Calculated properties

| crystal | space group | system | functional | result |
|---|---|---|---|---|
| TlCdAsBr6 | P312, no. 149 | - | PBEsol | lattice constant a 6.946 Å; lattice constant c 7.136 Å |
| Mn2Pt5Zn | Pbam | (100) surface, 8.1 Å film | r2SCAN | density of states within about 0.2 eV of the Fermi level 0.595 states/eV per atom; spin polarisation near the Fermi level -11.57 %; largest spin moment on one atom 4.338 μB |
| Zn2SnGeAs4 | I-4, no. 82 | (100) slab, d_slab = 8.6 Å | HSE06 | calculated band gap 0.61 eV |
| FeCr2Se4 | C2/m, no. 12 | - | LDA | net moment 0.83 μB/atom |